Computed values

Q: What does PET-OMat-S (machine-learned potential) give for Cd2Fe3Ge (R-3m)?
A: The volume is 15.2 Å³ per atom.

Q: What does MACE-MPA-0 (machine-learned potential) give for W4GeC2As (P-6m2)?
A: The formation energy from the elements is 0.03 eV atom⁻¹.

Q: What does hybrid DFT (HSE06) give for In3GaPSb3 (Pm)?
A: The computed band gap is 0.30 eV.

Q: What does DFT-PBEsol give for Zr3GeO8 (I-42m) (remark: doubtful)?
A: The electron effective mass m* is 1.24 m0.